Simulation summary

[DFT-r2SCAN] Pd6ZrLa (P4/mmm), +0.75% uniaxial strain parallel to [100]: density of states N(E) averaged over approximately E_F ± 0.2 eV = 0.180 states/eV per atom, strain energy = 0.487 meV/atom, uniaxial stress (+ tensile, − compressive) = 1.194 GPa
[DFT-PBEsol] Cr5W4Nb (P4/mmm): density of states N(E) averaged over approximately E_F ± 0.2 eV = 0.672 states/eV per atom, Voigt–Reuss–Hill shear modulus = 123.8 GPa, Hill Young's modulus E_H = 324.4 GPa, second-order elastic constant C11 = 516.8 GPa, second-order elastic constant C12 = 166.2 GPa, second-order elastic constant C13 = 171.1 GPa
[DFT-PBEsol] SnInBa2P (P2_1/m), same cell size and shape as Ba2GaSnP: density of states N(E) averaged over approximately E_F ± 0.2 eV = 0.209 states/eV per atom
[DFT (LDA)] Mo4Ru3 (I4/mmm), same cell size and shape as W3Mo4: density of states N(E) averaged over approximately E_F ± 0.2 eV = 1.270 states/eV per atom